transition-state theory on ωB97M-V//r2SCAN+rVV10 (no better than guessing on published processes) predicts that the initial uptake of SiH3(NSi2H6) with no inhibitor on Si(100)-(2×1):H with one H per dimer atom versus amorphous SiO₂ with 4.1 OH nm⁻² (precursor pressure of 10 Pa) (remark: r2SCAN+rVV10 missed its lab check on sticking probabilities; first steps on ideal surfaces, not a film's selectivity; one patch of a glass that a learned potential made; the slab has a lower form; this approach missed its lab check on selectivity) has a log10 of the ratio of the uptake rate on H-terminated Si to that on SiO₂ at 150 °C of -15.2, a log10 of the ratio of the uptake rate on H-terminated Si to that on SiO₂ at 250 °C of -12.3 and a log10 of the ratio of the uptake rate on H-terminated Si to that on SiO₂ at 350 °C of -10.3.